In2Ge3O2 (space group No. 113) (temperature: 300) was studied in Boltzmann equation in PET-MAD, on a structure that the potential relaxed and DFT didn't, where its share of the lattice thermal conductivity that is tunnelling between modes at 300 K by the Boltzmann equation in a learned potential equals 1 %, its share of the heat-carrying phonons' scattering that is by four-phonon collisions at 300 K by the Boltzmann equation in a learned potential equals 8 % and its free path beyond which half of the heat is carried at 300 K by the Boltzmann equation in a learned potential equals 169.1 nm.
Within r2SCAN meta-GGA, Sc4Se3S (space group No. 166) is found to have a density of 4.72 g/cm³, an energy above competing phases of 41 meV/atom, a cohesive energy of 5.22 eV/atom and a states at Fermi level of 0.55 per eV per atom.
Within r2SCAN meta-GGA, columbite-type V2ZnO6 is found to have a formation energy of -2.32 eV per atom.
TcZr2ScGe2 (space group No. 71) was studied in r2SCAN meta-GGA, where its formation energy equals -0.81 eV per atom.
Within HSE06, on the structure from r2SCAN, rhombohedral CeBaO3 (space group No. 167) is found to have an electronic permittivity in HSE06 of 4.42.
Within DFT (PBEsol), epsilon-ZrH2 is found to have a phonon-limited resistivity at 300 K along the best direction of 12.82 μΩ cm, a ratio of the highest to the lowest resistivity by direction of 1.06 and a resistivity at 300 K of a square wire 8 nm wide of 33.1 μΩ cm.
ZnC2 (space group No. 187) was studied in r2SCAN+rVV10, where its share of sunlight that a flat surface absorbs equals 51 %, its plasmonic quality −ε1/ε2 at 633 nm equals 0.00, its reflectance at 633 nm equals 27 % and its contrast of the reflectance between polarisations at 633 nm equals 21 points.
Y3NaSiS7 (space group No. 173) was studied in r2SCAN+rVV10, where its density equals 3.71 g/cm³, its energy above competing phases equals 42 meV/atom and its cohesive energy equals 5.26 eV/atom. Experiment gives it a density of 3.821 g/cm³ (hexagonal, single crystal, calculated from cell, X-ray).